Ta3NbN4 (C2) by SevenNet-0 (machine-learned potential) → speed of sound (shear waves, polycrystal) 3.362 km/s, Debye temperature derived from elastic moduli 503.0 K
LaY3Ta2Nb2O16 (No. 5) by MACE-MPA-0 (machine-learned potential) → speed of sound (shear waves, polycrystal) 3.011 km/s, Debye temperature derived from elastic moduli 425.4 K
CdPbSe2 (P4/mmm) by PBE → speed of sound (shear waves, polycrystal) 1.827 km/s, Debye temperature derived from elastic moduli 202.4 K
Ta4Nb2C2N (No. 1) by MACE-MPA-0 (machine-learned potential) → speed of sound (shear waves, polycrystal) 2.835 km/s, Debye temperature derived from elastic moduli 393.9 K
SiGe2S6 (No. 5) by PET-OMAD-S+D3(BJ) (machine-learned potential) → speed of sound (shear waves, polycrystal) 2.665 km/s, Debye temperature derived from elastic moduli 319.9 K
Sc2AlGaO6 (No. 8) by SevenNet-l3i5 (machine-learned potential) → speed of sound (shear waves, polycrystal) 3.890 km/s, Debye temperature derived from elastic moduli 577.9 K
Lu2ScTaO7 (No. 40) by MACE-MPA-0 (machine-learned potential) → speed of sound (shear waves, polycrystal) 3.233 km/s, Debye temperature derived from elastic moduli 461.3 K
Ba8HfZrO12 (No. 148) by SevenNet-0 (machine-learned potential) → speed of sound (shear waves, polycrystal) 2.433 km/s, Debye temperature derived from elastic moduli 302.4 K
Hf3Zr3C4N2 (No. 150) by PET-MAD-S 1.6 (machine-learned potential) → speed of sound (shear waves, polycrystal) 3.749 km/s, Debye temperature derived from elastic moduli 533.8 K
Ga4ScAl3O12 (P1) by MACE-MPA-0 (machine-learned potential) → speed of sound (shear waves, polycrystal) 4.105 km/s, Debye temperature derived from elastic moduli 617.6 K
Cd3ZnTeSe3 (No. 38) by PET-OMAD-S+D3(BJ) (machine-learned potential) → speed of sound (shear waves, polycrystal) 1.655 km/s, Debye temperature derived from elastic moduli 184.8 K
Cd2TiSnO6 (No. 146) by BLYP → speed of sound (shear waves, polycrystal) 2.663 km/s, Debye temperature derived from elastic moduli 375.4 K